## F-43m GaSb containing 5.5×10²⁰ cm⁻³ of Sn_Ga defects (3.12% of Ga sites), periodic array of neutral dopants, at the undoped r2SCAN+rVV10 lattice, no spin-orbit coupling
TASK on r²SCAN geometries results
remark: the same calculation in HSE06 missed its lab check
calculated electron-induced band gap change in the pristine host (jellium model, equal carrier density): -0.003 eV